DFT results

| formula | space group | functional | highest infrared-active longitudinal optical mode frequency [cm-1] |
|---|---|---|---|
| Ca2 O1 P2 Sr2 | I4/mmm | r2SCAN meta-GGA | 456 |
| Ho2 Se3 | Fddd | r2SCAN and r2SCAN+rVV10 | 223 |
| Ni2 O4 Si1 | Pnma | r2SCAN+U and HSE06 | 1047 |
| ordered Ba₀.₅Ca₀.₅AgAs | P3̄m1 | r2SCAN and r2SCAN+rVV10 | 216 |
| Mn1 Na6 S4 | P6₃mc | r2SCAN and HSE06 | 338 |
| Ca2CrVO7 | Cm | r2SCAN+U and HSE06 | 991 |
| Cl2 Ga1 | Pnna | r2SCAN and r2SCAN+rVV10 | 394 |
| HgI2-type ZnCl₂ | - | r2SCAN and r2SCAN+rVV10 | 318 |
| tetragonal BaO2 | I4/mmm | r2SCAN meta-GGA | 355 |
| Na1 P2 S6 Y1 | P1̄ | r2SCAN meta-GGA | 638 |
| O3 Se1 Sr1 | P2₁/m | r2SCAN meta-GGA | 823 |
| KLi2(OH)3 | P21/m | r2SCAN and r2SCAN+rVV10 | 3746 |
| F4 Mg1 Sr1 | Cmc2₁ | r2SCAN meta-GGA | 575 |
| Cr4 Se8 Si1 | F4̄3m | r2SCAN and PBEsol+U | 370 |
| RbAuBr3 | C2/m | r2SCAN and r2SCAN+rVV10 | 243 |
| W3MoSe2S6 | P3m1 | r2SCAN and r2SCAN+rVV10 | 468 |
| ordered Ta₀.₅Nb₀.₅ON | C2/m | r2SCAN meta-GGA | 1025 |
| ordered ZnTe₀.₁₂₅Se₀.₈₇₅ | F4̄3m | r2SCAN meta-GGA | 242 |
| Co1 F3 Rb1 | Pm3̄m | r2SCAN+U and HSE06 | 477 |
| ordered Ba₁.₅Sr₀.₅Si | Pmc2₁ | r2SCAN meta-GGA | 231 |
| corundum-type Mg₄Ta₂O₉ | - | r2SCAN meta-GGA | 809 |
| Ag1 S2 Tm1 | I4₁md | r2SCAN meta-GGA | 323 |
| Ba1 O3 Pt1 Sr1 | C2/m | r2SCAN meta-GGA | 692 |
| Be1 Mg1 Te2 | I4̄2d | r2SCAN and r2SCAN+rVV10 | 453 |